Task: estimate the r2SCAN+U result for V4O9 (Pnma).
Answer: computed band gap 0.00 eV

Q: What does r²SCAN give for Ti4C3O (R-3m)?
A: The shear modulus is 163 GPa and the Young's modulus is 400 GPa.

Q: What does vdW-DF-cx give for Ca7Sb3O2 (I4/mmm)?
A: The density is 3.98 g/cm³, the energy above competing phases is 39 meV/atom and the states at Fermi level is 0.32 per eV per atom.

Q: What does r²SCAN give for the (101) surface of Cs3Ta(O2)4 (I-42m)?
A: The ionization energy is 3.67 eV.

Q: What does r2SCAN+rVV10 give for LuPdP (Pnma)?
A: The volume is 16.8 Å³ per atom.

Q: What does r²SCAN give for Li4ScPd3 (Immm)?
A: The magnetic moment is 0.00 μB per atom.

Task: estimate the linear response in PBEsol result for Th3P4-type La3S4.
Answer: electron-phonon coupling λ 1.19

Q: What does HSE06, on the structure from r2SCAN, of the electrons alone, at long wavelengths give for Na2ZnO2 (P21/c)?
A: The birefringence in HSE06 is 0.031 and the refractive index in HSE06 is 1.736.

Task: estimate the r2SCAN+rVV10 result for Sc5SbSe4 (R-3m).
Answer: width of the hyperbolic range of photon energy 0.00 eV, chroma C* 12, lightness L* 60.2, redness a* 7, yellowness b* 10 and least plasma energy over polarisations 3.54 eV

Task: estimate the r2SCAN+rVV10 result for ZnAlAsSe (Pmn21).
Answer: formation energy -0.72 eV per atom

Task: estimate the Boltzmann equation in PET-MAD, on a structure that the potential relaxed and DFT didn't result for AgCdAlTe3 (Cm) (temperature: 300).
Answer: mean lattice thermal conductivity at 300 K by the Boltzmann equation in a learned potential 2.45 W/(m K), lattice thermal conductivity in its best direction at 300 K by the Boltzmann equation in a learned potential 2.55 W/(m K), lattice thermal conductivity in its worst direction at 300 K by the Boltzmann equation in a learned potential 2.32 W/(m K), ratio of the best direction's lattice thermal conductivity to the worst's at 300 K by the Boltzmann equation in a learned potential 1.10, mean lattice thermal conductivity with one isotope of each element at 300 K by the Boltzmann equation in a learned potential 2.47 W/(m K) and mean width of the phonons, as a share of their frequency, at 300 K by the Boltzmann equation in a learned potential 2.69 %

Task: estimate the r2SCAN+rVV10 result for rucklidgeite (PbBi2Te4).
Answer: lattice thermal conductivity in its best direction at 300 K by the Boltzmann equation in r2SCAN 1.55 W/(m K)

Q: What does HSE06+D3 give for Zn2TeS (R3m)?
A: The volume is 23.2 Å³ per atom.

Task: estimate the r²SCAN result for the (210) surface of Mg4TeS3 (Pm-3m).
Answer: surface energy 0.40 J/m²

Task: estimate the r2SCAN+rVV10 result for the (0001) surface of HfTe2 (P-3m1).
Answer: surface energy 0.17 J/m²

Q: What does PBEsol give for CaY2O2 (I4/mmm) (wavelength: 1550, thickness: 10)?
A: The contrast of the reflectance between polarisations at 1550 nm is 41 points.